DFT results

Compound & System & Method & Remark & E$_a$,des of the gaseous product at 250 °C (Arrhenius) [eV] & log10[k$_{des}$(product) (s⁻¹)] at 250 °C \\
\hline
SiOCH model surface of methylated a-SiO$_2$ (2.8 Si-CH$_3$/nm², 1.4 OH/nm²) & reaction [C8H18O3P]* + Ru(tmm)(CO)3 → [C8H18O3P]Ru(tmm)(CO)2* + CO (Ru(tmm)(CO)3 = tricarbonyl(trimethylenemethane)ruthenium) at a full inhibitor layer of octylphosphonic acid (bound by OctPO3H2 + OH* → PC8H18O3* + H2O; 0.7 per nm²), cell footprint 1.45 nm², gas pressure set to 10 Pa & transition-state theory on HSE06-D3(BJ)//r2SCAN+rVV10 & not checked against measurements; one patch of a glass that a learned potential made; the separated products may be too high; the slab may have a lower form; with estimated vibrations & 0.22 & 11.8 \\